{"formula": "Bi₁₄O₁₆(SeO₄)₅", "sg": "No. 5", "xc": "r²SCAN", "enthalpy of formation [eV atom⁻¹]": -1.15}
{"formula": "CoPt₀.₂₅Sn₀.₇₅F₆", "sg": "No. 148", "case": "statistically disordered mixed crystal", "xc": "r2SCAN+U", "enthalpy of formation [eV atom⁻¹]": -2.43}
{"formula": "CaAu₁.₅Zn₀.₅", "sg": "No. 74", "case": "statistically disordered mixed crystal", "xc": "r²SCAN", "enthalpy of formation [eV atom⁻¹]": -0.71}
{"formula": "La₃MnGaS₇", "sg": "No. 173", "xc": "r²SCAN", "enthalpy of formation [eV atom⁻¹]": -1.97}